First-principles data

We ran r2SCAN meta-GGA on Ag2Ir3O8 (C2/m) and found that its average partial charge on silver by Bader partitioning is 0.82 e, its average partial charge on iridium by Bader partitioning is 1.87 e and its average partial charge on oxygen by Bader partitioning is -0.91 e.
We ran r2SCAN meta-GGA on AuErSn (P63mc) and found that its product of resistivity and electron mean free path along the least favourable axis is 171 ×10⁻¹⁶ Ω m².